Calculated properties

* reaction Ru(PhEt)(chd)* → Ru(cyclo[C(CHCH3)CHCHCHCHCH])(chd)* + H* on Ru(0001) precovered with 7.5 O per nm², 1.59 nm² cell, PhEt: ethylbenzene, chd: 1,3-cyclohexadiene: RPBE//rev-vdW-DF2 coverage-induced shift of the transition-state energy from its clean-surface value, both relative to the gas phase 0.67 eV
* hydrogenated amorphous silicon nitride (a-SiN:H, 20 at.% H, Si44N62H26 supercell), reaction Si-N + HF → Si-F + H-N of one molecule with one Si-N bond, at one 1.78 Å bond picked for a low transition state, with the attacked Si bonded to 4 N, and the leaving N to 1 H and 2 Si at angles of 112° and 133° to the bond, in the product: r²SCAN+rVV10 (remark: the glass is a bond-switching model; the attacked bond doesn't fully break) net atomic charge on the attacked Si (Bader) 3.06 e, QTAIM charge of the leaving N atom -1.67 e, QTAIM charge of the molecule's F atom -0.88 e, q_Bader(transferred H) 0.46 e
* amorphous Al2O3 surface bearing 7.2 OH groups per nm², reaction O-[C3H9Si]* + Mo(MeCp)(CO)2(NO) → O-Mo(CO)2(NO)* + [C3H9Si]MeCp (Mo(MeCp)(CO)2(NO) = dicarbonyl(methylcyclopentadienyl)(nitrosyl)molybdenum) at a full inhibitor layer of (dimethylamino)trimethylsilane (bound by SiMe3(NMe2) + H* → SiC3H9* + C2H7N; 2.7 per nm²), 1.11 nm² cell, gas at 10 Pa: transition-state theory on ωB97M-V//r²SCAN+rVV10 (remark: not checked against measurements; one patch of a glass that a learned potential made; the slab has a lower form; with estimated vibrations) common logarithm of the forward reaction rate coefficient (per second, from the adsorbed state) at 250 °C -20.6
* adsorbed SiH on Si-terminated CoSi2(111): rev-vdW-DF2 total net Bader charge summed over the adsorbate atoms 0.26 e, change in work function due to adsorption of one adsorbate per 1.12 nm² -0.21 eV, highest adsorbate normal-mode frequency (harmonic approximation) 2113 cm⁻¹
* 2H-AlN, Al-site Li, charge -2, no free-carrier scattering, averaged over directions: r²SCAN + T-matrix and Boltzmann transport (remark: this method missed its lab check on dopants that give free carriers; the defect's scattering is probably a little low) number density of defects degrading the 300 K lattice thermal conductivity by 10% 1.7e+19 cm^-3, number density of defects degrading the 300 K lattice thermal conductivity by 50% 2.2e+20 cm^-3
* isolated system of one neutral selenium atom and one neutral tin atom, lowest electronic state found, classical scattering by the repulsive part of the potential, by centre-of-mass energy: scalar-relativistic PBE0 (remark: not checked against measurements) cross section for momentum transfer at an energy of 100 eV 4.76 Å², cross section for momentum transfer at an energy of 300 eV 3.04 Å², cross section for momentum transfer at an energy of 1000 eV 1.71 Å², cross section for momentum transfer at an energy of 3000 eV 0.893 Å²
* isolated system of one neutral bromine atom and one neutral lanthanum atom, lowest electronic state found, relative to the separate atoms: scalar-relativistic LDA (remark: not checked against measurements) pair potential V(r) at r = 1.3 Å 73.37 eV, pair potential V(r) at r = 1.4 Å 49.11 eV, pair potential V(r) at r = 1.5 Å 32.43 eV, pair potential V(r) at r = 1.6 Å 20.61 eV, pair potential V(r) at r = 1.8 Å 6.170 eV, pair potential V(r) at r = 2 Å -0.722 eV
* a-InGaZnO (In:Ga:Zn = 3:1:2), In atom (bonded to 4 O; 3.66 Å from the defect) at interstitial H (charge -1; as H on metal; nearest metals Zn at 1.7 Å, Ga at 1.8 Å, In at 2.6 Å, Ga at 3.2 Å and Zn at 3.2 Å): r²SCAN (remark: not checked against measurements; a learned potential made the glass; usually not the lowest form at this charge; without the cell's charged background, about 0.2 eV higher per unit of positive charge; with the core hole its sign may differ) ΔE_B(In 1s, initial state) with respect to the pristine-film In average -0.08 eV, change in the atom's initial-state In 1s binding energy on introducing the defect -0.17 eV
* a C dangling bond (backed by three Si) near the interface of SiO2 on the polar faces of 4H-SiC (model 3), 0.7 Å into the 4H-SiC from interface 2, the C face, (000-1), of 4H-SiC against SiO2, total charge 0, reaction: C• + H2 → C-H + H: r²SCAN (remark: one path at one site in one model; the same calculation in HSE06 missed its lab check) forward reaction barrier 0.30 eV, reverse barrier 0.17 eV, energy of reaction (final minus initial state) 0.13 eV
* amorphous InGaZnO4 of low density (4.75 g/cm³), O atom (neighbours Ga at 1.86 Å (which has 4 O), Zn at 1.99 Å (4 O), In at 2.34 Å (6 O), In at 2.44 Å (5 O); 2.9 Å from the defect) at an O vacancy holding one H (charge -1; as H on metal; the missing O was bonded to 2 In and 1 Zn; nearest metals Zn at 1.8 Å, In at 2.3 Å, In at 2.3 Å, Ga at 3.2 Å and Ga at 3.7 Å): HSE06 ΔSCF on r²SCAN geometries (remark: not checked against measurements; a learned potential made the glass; metals trap two of the electrons, and in HSE06 such forms are almost never as stable as charge +1; without the cell's charged background, about 0.2 eV higher per unit of positive charge) ΔE_B(O 1s) with respect to the pristine-film O average -0.61 eV
* bare Cu(111) surface, reaction PhSH → SH* + C6H5* (PhSH = benzenethiol), 0.88 nm² cell: RPBE//r²SCAN+rVV10 (remark: not checked against measurements) energy change of reaction from isolated reactants to adsorbed products 0.64 eV
* gas-phase fragmentation of the InCl2(NH3)⁻ anion to InCl2⁻ and neutral NH3: ωB97M-V//ωB97X-D3(BJ) (remark: not checked against measurements) D(0 K) 0.29 eV
* amorphous In-Zn oxide (In:Zn = 5:1), Zn atom (bonded to 5 O at 1.98 to 2.17 Å), defect-free, quenched sample 2: LAK on r²SCAN geometries (remark: such values missed their lab check; a learned potential made the glass) nuclear quadrupole coupling constant C_Q of ⁶⁷Zn -10.1 MHz
* Mo(110), with half a layer of O in threefold hollows (2×1), surface Mo atom (bonded to 2 O and 10 Mo, and to N of the adsorbate; 1.1 Å below the adsorbate-free surface's top heavy atom) beside intact adsorbed Hf(NMe2)4, coverage 0.89 per nm²: r²SCAN on r²SCAN+rVV10 geometries (remark: partly dissociated, with a bond stretched by over 18%; at best metastable, as a reacted form is lower) net Bader charge of the molybdenum atom in the ground state 0.61 e, Mo Bader charge (core-hole state, incl. hole charge) 0.16 e
* (Zn, Sn)-codoped w-AlN with Zn on 25% and Sn on 25% of cation sites, stress-free, one quasi-random Al24Zn12Sn12N48 cell: r²SCAN+rVV10 effective coordination number (ECN) of N 3.8, average bond length l_av of N 1.960 Å
* Zr2SnC MAX phase (space group #194), r2SCAN structure: PBEsol Sharvin conductance per unit area through the (0001) plane 0.357 ×10¹⁵ S/m², Sharvin conductance per unit area through the (10-10) plane 0.537 ×10¹⁵ S/m², Sharvin conductance per unit area through the (11-20) plane 0.540 ×10¹⁵ S/m², Sharvin conductance per unit area through the (10-11) plane 0.539 ×10¹⁵ S/m²
* the gas-phase ion-pair formation e⁻ + Ir(CO)(PH3) → Ir(CO)⁻ + PH3⁺ + e⁻: CCSD(T)//ωB97X-D3(BJ) (remark: not checked against measurements; includes a large, rough spin-orbit shift) 0 K thermochemical threshold energy 10.14 eV
* HF2⁻-mediated Ge–Si bond scission in the SiGe model cluster GeH(GeH3)2-SiH3 in water, 3 further explicit waters, etchant at 1 mol/L, direct path with no adduct: PBE0-D3(BJ)/SMD//B3LYP-D4 (remark: this method missed its lab check) complexation free energy at 25 °C (reactant complex minus separated reactants) 31.6 kJ/mol, relative Gibbs energy ΔG of the intermediate (bond cleaved, incoming group bound to the central atom, 25 °C, separated reactants as zero) 182.2 kJ/mol, ΔG(isolated reactants → TS2) at 25 °C (Ge-O formation and 2 H transfers in TS2) 182.9 kJ/mol, relative Gibbs energy of the post-reaction complex (25 °C, separated reactants as zero) 54.9 kJ/mol
* gas-phase electron-impact dissociative ionization InH3(NH3) + e⁻ → InH3⁺ (weakly bound complex) + NH3 + 2e⁻: r²SCAN-D4//ωB97X-D3(BJ) (remark: not checked against measurements) 0 K thermochemical threshold energy 10.25 eV
* 3C-SiC (space group #216), Si-site La, neutral, 1 unpaired electron, 1e20 defects/cm³: PBEsol (partly with r²SCAN force constants) + T-matrix and Boltzmann transport (remark: the same calculation in r2SCAN missed its lab check; leaves out scattering by the defect's spin or reorientation; may not be converged in the phonon mesh; from a small supercell, whose images affect the defect strongly; sensitive to a small gap between the defect's levels) κ_ph at T = 200 K 131 W m⁻¹ K⁻¹, κ_ph at T = 400 K 105 W m⁻¹ K⁻¹, κ_ph at T = 600 K 82.5 W m⁻¹ K⁻¹
* N on O's site in amorphous In-Ga-Zn oxide (In:Ga:Zn = 3:1:1): HSE06 (remark: a learned potential made the glass; not checked against measurements, and a related check on crystals missed; a single hole may be bound too weakly) standard deviation over sites of the effective correlation energy U 0.42 eV
* otherwise H-covered Si(001)-(2×1) with SB steps (rebonded), reaction SiH3Cl(g) → SiH3* + Cl* (dissociative adsorption) at two neighbouring rebonded atoms at a step's foot (bare Si and bare Si), 4.73 nm² cell: HSE06-D3(BJ)//r²SCAN+rVV10 (remark: not checked against measurements) ΔE_ads before reaction (negative if bound) -0.42 eV, reaction energy from separated reactants to product -2.72 eV
* a-InGaZnO (In:Ga:Zn = 2:1:3), Zn atom (neighbours O at 1.93, 1.94, 2.11 and 2.17 Å; H at 2.05 Å; nearest metal Zn at 2.87 Å; 2.05 Å from the defect) at interstitial H (charge 0; as H on metal; nearest metals Zn at 1.7 Å, Zn at 1.8 Å, Zn at 2.1 Å, Zn at 3.5 Å and Ga at 3.5 Å): r²SCAN (remark: a learned potential made the glass; the structure isn't a minimum in HSE06; the isotropic part lacks core polarization; this form is never the stable one in HSE06) isotropic ⁶⁷Zn hyperfine coupling constant -11.5 MHz, ⁶⁷Zn hyperfine principal value (smallest in magnitude) -6.3 MHz, intermediate-magnitude principal value of the ⁶⁷Zn hyperfine tensor -13.4 MHz, ⁶⁷Zn hyperfine principal value (largest in magnitude) -14.7 MHz
* antimonselite (Sb2Se3), Sb-site Zn, on the 4c site with 6 Se neighbours at a mean 2.95 Å, in the growth that favours it most, with chemical potentials relative to the elements of -1.65 eV for Zn and -0.71 eV for Sb: r²SCAN+rVV10 with HSE06 band edges (remark: not checked against measurements) energy of formation for net charge +1 with the electron chemical potential at the VBM 0.68 eV, energy of formation for net charge -1 with the electron chemical potential at the VBM 1.38 eV, E_form (E_F at midgap) 0.68 eV